SiC in F-43m, intrinsic SF on (111), under 2% compressive biaxial strain in the plane by r2SCAN meta-GGA → dilatation normal to the fault plane 0.016 angstrom, electron potential-energy step across the fault, towards the cation face 0.213 eV
AlAs in F-43m, intrinsic SF on (111), under 3% compressive strain along the plane's normal, counting the work against that constant stress by r2SCAN meta-GGA → dilatation normal to the fault plane 0.03 angstrom, electron potential-energy step across the fault, towards the cation face 0.068 eV
CdS in F-43m, coherent twin interface on the (111) plane, a rotation twin by r2SCAN meta-GGA → dilatation normal to the fault plane -0.004 angstrom, electron potential-energy step across the fault, towards the cation face 0.037 eV
GaSb in F-43m, intrinsic stacking fault on (111), under 2% tensile biaxial strain in the plane by r2SCAN meta-GGA → dilatation normal to the fault plane 0.044 angstrom, electron potential-energy step across the fault, towards the cation face -0.009 eV
AlN in P63mc, I1 stacking fault on (0001), under 3% compressive strain along the plane's normal, counting the work against that constant stress by r2SCAN meta-GGA → dilatation normal to the fault plane 0.061 angstrom, electron potential-energy step across the fault, towards the cation face -0.409 eV
AlSb in F-43m, coherent twin interface on the (111) plane, a rotation twin, under 2% compressive biaxial strain in the plane by r2SCAN meta-GGA → dilatation normal to the fault plane 0.007 angstrom, electron potential-energy step across the fault, towards the cation face -0.001 eV
BN in F-43m, 3-layer microtwin on (111), both faces together by r2SCAN meta-GGA → dilatation normal to the fault plane 0.037 angstrom, electron potential-energy step across the fault, towards the cation face 0.083 eV
GaN in P63mc, (11-20) PSF, with a shift of 1/2[1-101] by r2SCAN meta-GGA → dilatation normal to the fault plane 0.185 angstrom
Ti in P63/mmc, four-layer ABC-stacked (cubic) inclusion on (0001), both faces together by r2SCAN meta-GGA (remark: rough) → dilatation normal to the fault plane 0.16 angstrom
GaP in P63mc, deformation-type intrinsic stacking fault (I2) on (0001) by r2SCAN meta-GGA → dilatation normal to the fault plane -0.034 angstrom, electron potential-energy step across the fault, towards the cation face 0.007 eV
RuAl in Pm-3m, anti-phase boundary on the (110) plane, with a shift of 1/2[1-11], after sliding sideways from the ideal structure, under 3% tensile strain along the plane's normal, counting the work against that constant stress by r2SCAN meta-GGA (remark: rough) → dilatation normal to the fault plane 0.21 angstrom
InN in P63mc, I1 stacking fault on (0001), under 2% compressive biaxial strain in the plane by r2SCAN meta-GGA → dilatation normal to the fault plane 0.012 angstrom, electron potential-energy step across the fault, towards the cation face -0.068 eV
GaAs in P63mc, four-layer ABC-stacked (cubic) inclusion on (0001), both faces together by r2SCAN meta-GGA → dilatation normal to the fault plane -0.073 angstrom, electron potential-energy step across the fault, towards the cation face 0.000 eV
C in Fd-3m, intrinsic SF on (111), under 3% tensile strain along the plane's normal, counting the work against that constant stress by r2SCAN meta-GGA → dilatation normal to the fault plane 0.05 angstrom
Re in P63/mmc, deformation-type intrinsic stacking fault (I2) on (0001), under 3% tensile strain along the plane's normal, counting the work against that constant stress by r2SCAN meta-GGA (remark: rough) → dilatation normal to the fault plane 0.02 angstrom
Ge in P63/mmc, T2 (I3) stacking fault on (0001) by r2SCAN meta-GGA → dilatation normal to the fault plane -0.052 angstrom
InAs in F-43m, coherent twin interface on the (111) plane, a rotation twin, under 3% compressive strain along the plane's normal, counting the work against that constant stress by r2SCAN meta-GGA → dilatation normal to the fault plane 0.011 angstrom, electron potential-energy step across the fault, towards the cation face 0.017 eV